Calculated properties

NiCoMnMo4B7N7S8Cl6 (space group P3)
functional: HSE
calculated minimum direct energy gap: 1.85 eV

LiMnO2 (space group I-42d)
functional: HSE
calculated minimum direct energy gap: 2.54 eV
density: 3.87 g/cm³
energy relative to the most stable decomposition products: 210 meV/atom
lab value: LiMnO2 (orthorhombic, Pmmn): density 4.2 g/cm³

SbAs (space group P213)
functional: HSE
calculated minimum direct energy gap: 1.20 eV

Cu2NiWS6 (space group P21)
functional: r²SCAN+rVV10
calculated minimum direct energy gap: 1.19 eV